Computed values

| Compound | Symmetry | Method | Remark | Result |
|---|---|---|---|---|
| Al2SSe2 | C2/m | r2SCAN+D4 | doubtful: it includes the strain energy of another functional's geometry | energy relative to the Imm2 structure 41.32 meV/atom |
| orthorhombic PtNiGeSi | Pmm2, No. 25 | DFT (LDA) | - | volume 13.4 Å³ per atom |
| tetragonal YIn₃ | I4/mmm, No. 139 | DFT (r2SCAN) | - | resistivity times mean free path, ρλ (in the basal plane) 12.58 10⁻¹⁶ Ω m²; resistivity times mean free path, ρλ (along c) 9.964 10⁻¹⁶ Ω m² |
| Ba2ZnO2Cl2 | C2/m | SCAN+rVV10 | - | formation energy -2.61 eV per atom |
| monoclinic ordered Cs₀.₄Na₀.₆H | C2/m, No. 12 | DFT-PBEsol | - | computed smallest direct gap 2.724 eV |
| tetragonal AuAgAl₂ | P4/mmm, No. 123 | DFT (LDA) | doubtful | mean Fermi velocity 9.520 10⁵ m/s |
| Sr2CaPd3Si6 | C2/m | SevenNet-0 (machine-learned potential) | without LO-TO splitting | highest zone-center phonon frequency 322 cm⁻¹ |
| hexagonal Al | P6/mmm, No. 191 | DFT (r2SCAN) | without LO-TO splitting | highest zone-center phonon frequency 339 cm⁻¹ |